DFT results

| Crystal | Symmetry | System | Functional | Calculated E_g^dir [eV] | measured |
|---|---|---|---|---|---|
| InGaCdO₄ | #160 | constrained to the InGaZnO₄ lattice | PBE+D3(BJ) | 0.949 | - |
| 6H-SiC | P63mc | started as P63mc | GFN1-xTB (tight binding) | 2.961 | SiC (3C, F-43m): smallest direct gap = 6.0 eV (298 K) |
| AgInI₂ | #140 | (110) biaxial strain, ε_∥ = +2%, ε_⊥ = 0 | HSE06@PBE | 1.481 | - |
| Mg₂ZnO₃ | #139 | uniaxial [100] strain of +0.8% | LDA (VWN) | 3.285 | - |
| PbAl₂ZrO₆ | #123 | - | HSEsol | 3.892 | - |
| SnSe₂ | - | two-dimensional (2D) nanosheet | hybrid DFT (HSE06) | 1.876 | - |
| In2GaAl5N8 | P3m1 | +0.8% biaxial strain in the (0001) plane | DFT-PBE | 0.957 | - |
| B4 ZnO | - | uniaxial [11̄00] strain of +1.6% | HSE06@PBE | 2.433 | unstrained ZnO (wurtzite, P63mc): band gap = 3.2 eV |